Calculated properties

Calculations on a (110)-oriented HfZrCSi surface (P4/mmm, no. 123) (12.5 Å film) with r2SCAN+SOC (remark: doubtful: it includes the strain energy of another functional's geometry) yield a γ_surf of 0.99 J m-2.